| crystal | space group | system | theory | remark | result |
|---|---|---|---|---|---|
| a-InGaZnO (In:Ga:Zn = 3:1:1) | - | In atom (bonded to 6 O; 3.72 Å from the defect) at an O vacancy holding one H (charge +1; as H on metal; the missing O was bonded to 4 In; nearest metals In at 2.1 Å, In at 2.3 Å, In at 2.3 Å, In at 2.5 Å and In at 3.1 Å) | DFT (r2SCAN) | not checked against measurements; a learned potential made the glass; without the cell's charged background, about 0.2 eV higher per unit of positive charge; with the core hole its sign may differ | initial-state In 1s core-level binding energy shift relative to the In average in the defect-free film -0.25 eV; defect-induced initial-state shift in the In 1s binding energy of the same atom 0.11 eV |
| amorphous In-Ga-Zn oxide (In:Ga:Zn = 4:1:1) | - | O atom (bonded to 3 In and 1 Zn; 3.99 Å from the defect) at interstitial H (charge -1; as a hydroxyl; nearest metals In at 2.5 Å, In at 2.5 Å, Zn at 2.5 Å, In at 2.8 Å and In at 3.0 Å) | LAK on r²SCAN geometries | such values missed their lab check; a learned potential made the glass; metals trap two of the electrons, and in HSE06 such forms are almost never as stable as charge +1; includes a lasting rearrangement of the glass | electric quadrupole coupling constant C_Q of the O-17 nucleus -2.12 MHz |
| interstitial H near the GeO₂/Ge(110) interface | - | d = 1.3 Å from interface 2 into a-GeO₂, bonding: 1 O (q = +1), 1 O (q = -1) | TASK | one site in one model; shallow levels aren't counted; its rebonding leaves an atom further out short of a bond; the H stays a proton, with its electrons on the stack's own atoms; its depth differs with its charge | equilibrium trap charge state with EF at Ev of Ge 1 e; stable charge q with the Fermi energy at the bottom of the Ge conduction band -1 e |
| gas-phase formation of Sn(C₂H₅)(CH₃)₃ and Zn(C₂H₅)(CH₃) from Sn(CH₃)₄ and Zn(C₂H₅)₂ via ligand exchange | - | - | ωB97X-D3(BJ) | - | ΔrS(298 K, 1 bar) 21.0 J/(mol K); ZPE correction to ΔH_rxn -0.7 kJ mol⁻¹ |
| θ-TaN(0001), with a full layer of NH in the places of the next N | - | band of the bend of NH bonded to three Ta (the highest in wavenumber of 3 such; 3 modes per cell), cell covering 0.9 square nanometres | DFT-PBEsol | not checked against measurements; this method's intensities are noisy here, and weak ones by twofold or more; an idealized termination | absolute IR intensity A per cell (E-field perpendicular to the surface) 0.0 km/mol |
| hexagonal gallium nitride | - | vacancy-Be pair (V_N–Be_Ga), charge state +2 | DFT (r2SCAN) | such values missed their lab check | initial-state EB(defective) − EB(pristine) for N 1s, averaged over 3 atoms 2.2 Å from the defect center 0.38 eV; initial-state EB(defective) − EB(pristine) for N 1s, averaged over 3 atoms 3.4 Å from the defect center 1.06 eV; initial-state EB(defective) − EB(pristine) for N 1s, averaged over 2 atoms 4.2 Å from the defect center 1.10 eV |
| amorphous In-Ga-O with In:Ga = 1:5 | - | Ga atom (bonded to 4 O; 3.86 Å from the defect) at interstitial H (charge -1; as H on metal; nearest metals Ga at 1.6 Å, In at 2.1 Å, Ga at 3.0 Å, Ga at 3.0 Å and Ga at 3.3 Å) | HSE06 on r²SCAN geometries | such values missed their lab check; a learned potential made the glass; usually not the lowest form at this charge | NQCC C_Q for Ga-71 10.7 MHz |
| amorphous InGaZnO₄ with 6.9 OH groups/nm² | - | surface Zn atom (bonded to 4 O; 2.6 Å below the adsorbate-free surface's top heavy atom) beside the adsorbed product of the step O-H* + O-AlEt2* → (O)2AlEt* + C2H6 (earlier: AlEt3 monomer binds at O-H and loses Et as C2H6), surface coverage 0.86 nm⁻² | PBEsol ΔSCF on r²SCAN+rVV10 geometries | its lab check passed, but had no case like this; one small patch, and a learned potential made the glass; the surface is metastable, as it has a lower form; the product may have lower forms | Zn 2p3/2 binding energy shift relative to the substrate peak 0.12 eV |
| Si₀.₅Ge₀.₅ grown pseudomorphically on Si(001) | - | Si atom (bonded to 2 Si at 2.37 to 2.50 Å and 1 Ge at 2.42 Å; 2.0 Å from the defect's centre; 2.1 Å into the Si0.5Ge0.5 from the interface) at a Ge vacancy (charge -1; spin moment 1 μB; 3.5 Å into the Si0.5Ge0.5 from the interface) in a stack | PBEsol ΔSCF on HSE06 geometries | atoms' shifts narrowly missed their lab check; one small model of the interface; the frozen core made Si's shifts 12% too large in test molecules | Si 2p core-level shift in the initial-state approximation, with respect to the same atom in the absence of the defect 0.19 eV |
| bare 4H-SiC(11-20) | - | Hf atom (bonded to 4 N, and to C of the surface) of intact adsorbed Hf(NMe2)4, coverage 0.93 per nm² | PBEsol ΔSCF on r²SCAN+rVV10 geometries | not checked against measurements; partly dissociated, with a bond stretched by over 18%; less sure, as electrons probably drifted into a level that the hole pulls down; less sure for a transition metal in a compound | Hf 4f7/2 core-level binding energy shift relative to hafnium bonded to 4 nitrogen atoms in gas-phase tetrakis(dimethylamido)hafnium 2.03 eV |
| gas-phase oxygen transfer Pt(acac)2 + N2O → PtO(acac)2 + N2 | - | acac: acetylacetonate | r²SCAN-D4//ωB97X-D3(BJ) | the same calculation in ωB97M-V missed its lab check on activation energies; a far lower saddle may exist | ΔH‡(298 K) relative to separated reactants on the singlet surface 171.9 kJ mol⁻¹ |
| gas-phase dissociation MoO2H(iPr-amd)⁻ → Mo(O)H(iPr-amd)⁻ + O | - | iPr-amd: N,N'-diisopropylacetamidinato | ωB97M-V//ωB97X-D3(BJ) | not checked against measurements | energy of dissociation at 0 K 6.54 eV |
| NH₂/NH-terminated β-Si₃N₄(0001) (6.0 NH₂/nm², 6.0 NH/nm²) | - | etch step (*N)2(*NH)Si(CF3) + HF(g) → (*N)2SiF(CF3) + *NH2 (HF breaking the Si-N back bond (to *NH)), computational cell spanning 1.50 nm² in the surface plane | r²SCAN+rVV10 | this method missed its lab check on barriers; a higher saddle may lie on the way; the path runs on past a lower adduct | activation energy Ea with respect to the adsorbed reactant state 2.05 eV |
| TaSi₂ (tantalum disilicide) | P6₂22 | C at a vacancy trap on the Ta sublattice, relative to the defect-free crystal, C adjacent to 4 Si, CH₄ as C source and H₂ as by-product, pure Ta as reservoir for the removed Ta | RPBE on rescaled r²SCAN geometries | not checked against measurements | dissolution energy neglecting zero-point vibrations 6.79 eV; heat of solution with the ZPE correction calculated in r2SCAN 6.25 eV |
| acetic acid adsorbed on α-cristobalite SiO2(101) with 4.9 NH2 per nm² | - | not dissociated, surface concentration 0.61E14 cm-2 | r²SCAN+rVV10 | not checked against measurements; the surface is metastable, as it has a lower form | ΔE_ads (negative means binding) -0.79 eV |
| the aqueous oxidation of the Si-H bond of SiH2(GeH3)-H (a cluster model of SiGe) by H2SO5 | - | 3 further explicit waters, etchant at 1 mol/L, its parts already together, one-step oxidation | ωB97M-V/SMD//B3LYP-D4 | this method missed its lab check | Gibbs free energy of the reactant complex relative to the separated reactants at 25 °C 30.4 kJ mol⁻¹; Gibbs free energy change from the separated reactants to the product complex at 25 °C -399.8 kJ mol⁻¹ |